CdHgZn3Se5 (R3m) was studied in DFT (PBEsol), where its mean atomic volume equals 24.7 Å³ per atom.
SnSi4C5 (R3m) was studied in PET-OMat-S+D3(BJ) (machine-learned potential), where its mean atomic volume equals 11.3 Å³ per atom.
SrMg3La2 (P4/mmm) was studied in MACE-MPA-0 (machine-learned potential), where its mean atomic volume equals 32.7 Å³ per atom.
Within DFT (r2SCAN), InAl3BAs5 (R3m) is found to have a mean atomic volume of 22.2 Å³ per atom.
Within r2SCAN+SOC, Sc3Hf2AlRh6 (Immm) (-3.6% biaxial strain in the (010) plane) is found to have a mean atomic volume of 16.1 Å³ per atom.
Within r2SCAN+SOC, InAlB2N4 (Pmm2) is found to have a mean atomic volume of 9.0 Å³ per atom.
CsRbCaClI3 (Imm2) was studied in r2SCAN-L, where its mean atomic volume equals 44.2 Å³ per atom.
Within r2SCAN+rVV10+SOC, MgSiF6 (Fm-3m) is found to have a mean atomic volume of 12.1 Å³ per atom.